With HSE06 on r2SCAN geometries, we obtain for an O atom (neighbours Ga at 1.81 Å (which has 3 O), In at 2.15 Å (6 O), In at 2.23 Å (5 O); 2.15 Å from the defect) at an O vacancy (charge +1; the missing O was bonded to 2 In, 1 Ga and 1 Zn; nearest metals Ga at 1.5 Å, Zn at 2.0 Å, In at 2.1 Å, In at 2.6 Å and Zn at 3.3 Å) in a-InGaZnO$_4$ cooled at a rate of 3 × 10¹² K/s (remark: not checked against measurements; a learned potential made the glass; this form is never the stable one in HSE06) a ¹⁷O isotropic hyperfine coupling constant of -56.0 MHz, a smallest-magnitude ¹⁷O A-tensor principal component of -34.0 MHz, an intermediate-magnitude principal component of the oxygen-17 hyperfine interaction of -34.0 MHz and a ¹⁷O hyperfine tensor eigenvalue of greatest magnitude of -101 MHz.